We ran r²SCAN+rVV10 on La1 Na1 Po2 (space group R-3m, No. 166) and found that its magnetic moment is 0.0 μB per atom.
We ran r²SCAN+rVV10 on As1 O3 Y1 (space group P21/c, No. 14) and found that its density is 4.87 g/cm³, its energy above competing phases is 32 meV/atom and its cohesive energy is 5.87 eV/atom.
We ran a learned potential, on slabs that it relaxed and DFT didn't on BaMgF4 (space group Cmc21) and found that its mean surface energy of the equilibrium shape, from slabs that a learned potential relaxed and DFT didn't is 0.64 J/m², its share of the equilibrium shape on its main form of face, from slabs that a learned potential relaxed and DFT didn't is 37 %, its flatness of the equilibrium shape, from slabs that a learned potential relaxed and DFT didn't is 1.43, its elongation of the equilibrium shape, from slabs that a learned potential relaxed and DFT didn't is 1.36 and its sphericity of the equilibrium shape, from slabs that a learned potential relaxed and DFT didn't is 0.87.
We ran r²SCAN+rVV10 on rhombohedral BiAlO3 (space group R3c) and found that its density-of-states mass of the electrons is 0.82 mₑ, its electron mass in the lightest direction is 0.37 mₑ, its electron mass in the heaviest direction is 0.40 mₑ, its electrons' distance to the next band at their edge is 1.98 eV, its density-of-states mass of the holes is 7.25 mₑ and its hole mass in the lightest direction is 2.23 mₑ.
We ran HSE on Au1 I4 Li1 O12 (space group P-1, No. 2) and found that its calculated band gap is 3.0 eV.
We ran r²SCAN with independent particles and HSE06's gap on KZnP (space group P63/mmc) (gap: HSE06, wavelength: 589, thickness: 500) and found that its spread of the onset of absorption between polarisations is 1.22 eV, its absorption coefficient at 589 nm is 2.71 per μm, its limiting solar efficiency of a film 500 nm thick is 26.3 % and its electronic permittivity by independent particles is 6.75.
We ran r²SCAN+rVV10, averaged at 300 K on Bi1 Cl6 Lu1 (space group R-3, No. 148) and found that its mean hole mass is 2.62 mₑ.
When MgSc2O4 (space group Fd-3m) is calculated with r²SCAN, the magnetic moment is 0.0 μB per atom.
We ran r²SCAN+rVV10 on Al1 I1 Te1 (space group R-3m, No. 166) and found that its formation energy is -0.6 eV per atom.
We ran VASP (PBEsol with hybrid band edges) on MoS2-based alloy (WS2 fraction: 45%, dopant: Nb, doping level: 10^20.7/cm³, growth temp.: 900 °C, anion share: 0.4) and found that its log10 of the holes per cm³ is 20.70, its acceptor level is 0.181 eV, its log10 of the solubility per cm³ is 20.28 and its supersaturation is 0.431 eV.
We ran r²SCAN+rVV10 on MAX-phase Zr2GaC and found that its volume is 17 Å³ per atom.
When Au1 La1 (space group Cmcm, No. 63) is calculated with r²SCAN, the volume is 28 Å³ per atom.
When Bi2 O6 Sr1 (space group P-31m, No. 162) is calculated with r²SCAN, the calculated band gap is 1.8 eV. When it is measured, the optical gap is 1.93 eV (diffuse reflectance).
We ran GGA-PBE on cubic Laves phase SrRh2 and found that its magnetic moment is 0.0 μB per atom.
We ran r²SCAN on Si: the Si(001) surface with 1 C, 1 Si, 1 Sn and 2 H added, structure 3de4c7 and found that its energy from the start is -2.73 eV.
We ran r²SCAN on Lu1 Na1 Te2 (space group R-3m, No. 166) and found that its magnetic moment is 0.0 μB per atom.